DFT results

4H-SiC (space group P6_3mc, #186), C on the Si site adjacent to interstitial O, 4H polytype, charge 0, C1 symmetry, local vibrational mode: the 2nd highest of 6 by DFT-r2SCAN (remark: may lie within the host's longitudinal optical band) → wave number within the harmonic approximation 998 cm-1, harmonic frequency with ¹³C substituted for ¹²C at the defect C atom 980 cm-1, wavenumber ν̃ in the harmonic approximation (C-13 rather than C-12 at a site 1.41 Å away from the defect's O) 990 cm-1